Computed values

formula, space group, system, theory, remark, result
Mo (molybdenum), Im-3m, "freestanding 0.95 nm thick membrane with (100) surface orientation, made, 6 atomic layers, 300 K, current along [001]", PBEsol + non-self-consistent spin-orbit coupling on rescaled r2SCAN geometries, not checked against measurements, Sharvin conductance per width G_Sh/W at a Fermi-level offset of -0.2 eV 13.9 G₀/nm; Sharvin conductance per width G_Sh/W at a Fermi-level offset of -0.1 eV 14.1 G₀/nm; Sharvin conductance per width G_Sh/W at a Fermi-level offset of +0.1 eV 10.6 G₀/nm; Sharvin conductance per width G_Sh/W at a Fermi-level offset of +0.2 eV 9.08 G₀/nm
α-cristobalite SiO2(101) with 4.9 single silanols per nm², -, "aniline adsorbed, 1.63 nm² cell, gas at 10 Pa", transition-state theory on r2SCAN+rVV10, not checked against measurements, "log10 of the equilibrium fractional coverage by the intact molecule at 250 °C, ignoring reactions -5.9"
Nb adatom on a free-standing 1H-WSe2 monolayer containing a single top-layer Se vacancy, -, where it lands from above, r2SCAN+rVV10, this method missed its lab check, height above the mid-plane of the sheet 1.98 Å
F on O's site in amorphous Ga-Zn oxide (Ga:Zn = 1:5), -, "at an O site originally bonded to Ga at 1.80 Å, Ga at 1.82 Å, Zn at 1.96 Å, Fermi level at the conduction band minimum, against ½F2 and ½O2", HSE, a learned potential made the glass; not checked against measurements; one site in one model; a lower form of another sort isn't counted, formation energy in charge state +1 0.29 eV
second transition state in the aqueous cleavage of the Si-F bond of Si(OH)F2-F by OH⁻, -, "3 further explicit waters, etchant at 1 mol/L, associative path; at this point: Si-F breaks", B3LYP-D4/C-PCM, -, silicon–fluorine separation along the bond to the leaving group 2.474 Å; imaginary frequency (absolute value) 125 1/cm
"SiH3(NMe2) adsorbed on fluorinated monoclinic ZrO2(-111), with 18.0 F per nm²", -, "coverage 0.75 per nm², intact", ωB97M-V//r2SCAN+rVV10, "not checked against measurements; the surface is metastable, as it has a lower form; a bond of the surface opens", adsorption energy (negative if bound) -0.91 eV
amorphous indium zinc oxide with an atomic In:Zn ratio of 1:1, -, "O atom (bonded to 1 In and 3 Zn; 2.78 Å from the defect) at an O vacancy holding one H (charge -1; as H on metal; the missing O was bonded to 3 In and 1 Zn; nearest metals In at 1.7 Å, In at 2.3 Å, In at 2.5 Å, In at 2.5 Å and Zn at 3.5 Å)", LAK on r2SCAN geometries, "such values missed their lab check; a learned potential made the glass; it may ionize in a larger cell; metals trap two of the electrons, and in HSE06 such forms are almost never as stable as charge +1", nuclear quadrupole coupling constant C_Q of ¹⁷O -1.63 MHz
gaseous CH2F2, -, name: difluoromethane, ωB97X-D3(BJ), -, ZPVE 0.898 eV; lowest harmonic wavenumber ν̃_min 530 1/cm; highest vibrational frequency in the harmonic approximation 3153 1/cm
a free-standing (101) film of 8 cation layers cut from polar orthorhombic (Pca21) HfO2, -, "polar axis c, with 2 × (F⁻ added on the positive face and O replaced by F on the negative face) per 36 Å² cell", r2SCAN+rVV10, not checked against measurements; it may have no barrier to the lower form; only metastable, "ratio of mid-film to bulk polar displacement along the bulk polar direction 168 %; magnitude of the lateral cation–anion polar displacement at the film's mid-thickness 0.293 Å; polar cation shift u_⊥ w.r.t. anions (film center, toward the + face) 0.389 Å"
the gas-phase reaction SiI2(CH3)2 → SiI(CH3)2 + I, -, -, ωB97M(2)//PBE0-D3(BJ), -, 298 K enthalpy of reaction 322.6 kJ/mol
gaseous InOCl, -, name: chlorooxoindium, ωB97M-V without VV10//ωB97X-D3(BJ), not checked against measurements, orientationally averaged static electronic polarizability 7.88 Å^3
"slab model of the monoclinic Hf0.5Zr0.5O2 (101) surface (P21/c, free-standing, 7 cation layers)", -, "Hf and Zr in alternate planes, bare", r2SCAN+rVV10, not checked against measurements, average surface M–O_2c bond length 1.99 Å; mean Bader charge q_B of μ_2-O at the surface -1.26 e; average surface M–O_3c bond length 2.12 Å; mean Bader charge q_B of μ_3-O at the surface -1.32 e; average surface M–O_4c bond length 2.19 Å; mean Bader charge q_B of μ_4-O at the surface -1.36 e
"surface-bound SiI on PtSi (011) in the b < a < c axis setting, Si-terminated", -, -, r2SCAN+rVV10//rev-vdW-DF2, "the same calculation in rev-vdW-DF2 missed its lab check; some starts fell apart, so it may be short-lived", "reaction energy to form it from the gases SiH4, HI and H2 -1.29 eV"
amorphous In-Zn oxide (In:Zn = 1:5), -, "In atom (neighbours O at 2.08, 2.12, 2.15, 2.17, 2.33 and 2.46 Å; nearest metal Zn at 2.97 Å; 5.21 Å from the defect) at an O vacancy (charge +1; the missing O was bonded to 4 Zn; nearest metals Zn at 1.8 Å, Zn at 1.9 Å, Zn at 2.0 Å, Zn at 2.5 Å and Zn at 3.2 Å)", r²SCAN, a learned potential made the glass; this form is never the stable one in HSE06, s-orbital spin population in the atom's PAW sphere 0.001 electrons; p-orbital spin population in the atom's PAW sphere 0.001 electrons; net spin of d character in the atom's projector augmented-wave sphere 0.001 electrons
the gas-phase dissociation AsOBr⁺ → AsO⁺ + Br, -, -, ωB97M-V//ωB97X-D3(BJ), not checked against measurements, 0 K dissociation energy 0.69 eV
8-formula-unit anatase TiO2 cell containing 2 B_Ti and 1 oxygen vacancy (V_O), -, "lowest arrangement found, stress-free, space group P1, the ideal anatase cell's axes a ≤ b, single domain at 0 K and fixed strain", r2SCAN+rVV10 with PBEsol's Born charges and ε∞, this method missed its lab check; the anatase cell is probably only metastable, orientationally averaged static dielectric constant 27.9; static κ along the a axis 37.9; total (electronic + ionic) dielectric constant along b 33.6; static permittivity parallel to the c axis 12.3